We ran r2SCAN+rVV10 on the H interstitial near the amorphous HfO2/monolayer WSe2 interface (ML WSe2, d = 0.3 Å from interface 2, coordinated by 1 O for q = +1 and by 1 Se for q = -1) (remark: one site in one model; one charge is only metastable; includes a wider rearrangement of the stack; the defect moves or rebonds away from this site; its depth differs with its charge; the same calculation in HSE06 missed its lab check) and found that its transition level above valence band of monolayer WSe2 (+1/0) is 3.20 eV and its transition level above valence band of monolayer WSe2 (+1/-1) is 2.12 eV.
When an O vacancy near the interface of amorphous Al2O3 on one-layer WSe2 (distance to interface 2 = 4.3 Å, in a-Al2O3, Al coordination number 3) is calculated with r2SCAN+rVV10 (remark: one site in one model; a metastable level in HSE06; the same calculation in HSE06 missed its lab check), the transition level above valence band of monolayer WSe2 (+1/0) is 1.19 eV.